Compound	Space group	System	Theory	Result
tetragonal VTi4Si3 (0 0 1)	I4/mcm	-	BEEF-vdW, on RPBE's structures	E_ads(H) from BEEF-vdW -1.03 eV; E_ads(S) from BEEF-vdW -3.17 eV; ΔE_H* − ΔE_S* from BEEF-vdW 2.14 eV
Cu2SnTe3	Imm2	(101) surface	BEEF-vdW, on RPBE's structures	E_ads(H) from BEEF-vdW 0.19 eV
trigonal Zr2HfC3 (10-12)	P-3m1	-	BEEF-vdW, on RPBE's structures	E_ads(H) from BEEF-vdW -0.48 eV
orthorhombic IrZr (1 3 1)	Cmcm	-	BEEF-vdW, on RPBE's structures	E_ads(H) from BEEF-vdW -0.73 eV